{"compound": "Mn2Ag4GaSi", "space_group": "R-3m", "method": "SevenNet-l3i5 (machine-learned potential)", "enthalpy of formation [eV/atom]": 0.12}
{"compound": "Nb₂Ta₂HfN₅", "space_group": "Amm2, No. 38", "method": "DFT-PBEsol", "enthalpy of formation [eV/atom]": -1.28}